DFT results

formula	space group	case	functional	result
Au6In4SnBi intermetallic	C2/m	-2.4% biaxial strain in the (010) plane	PBE	electronic DOS in a window of about ±0.4 eV centered on the Fermi energy 0.404 states/eV per atom; avg. in-plane stress (+ = tension) -1.743 GPa
Pt2Mo-type VNi2	Immm	+4.5% uniaxial strain along [100]	r2SCAN	computed E_gap 0.00 eV
YSc intermetallic	P-6m2	-0.75% uniaxial strain along [0001]	PBE	electronic DOS in a window of about ±0.2 eV centered on the Fermi energy 1.864 states/eV per atom; ⟨v_F⟩ 2.668 10⁵ m/s
niobium titanium oxide (NbTi3O8)	Immm	-1% biaxial strain in the (001) plane	GFN1-xTB (tight binding)	computed E_gap 0.00 eV
hcp elemental ruthenium	P6_3/mmc	+1.5% biaxial strain in the (10-10) plane, other dimensions held	LDA	electronic DOS in a window of about ±0.2 eV centered on the Fermi energy 0.809 states/eV per atom; ⟨v_F⟩ 6.503 10⁵ m/s; energy relative to the unstrained structure 14.22 meV atom⁻¹; avg. in-plane stress (+ = tension) 12.41 GPa
hafnium molybdenum nitride (HfMoN2)	P-3m1	-	PET-OMat-S (machine-learned potential)	volume per atom 11.0 Å³/atom
SnPtS4	P-3m1	+2.25% biaxial strain in the (0001) plane	PBE+D3(BJ)	computed E_gap 0.30 eV
Co2Na2O6Se	C2/m	-	PBE+U	net magnetization 0.00 μB per atom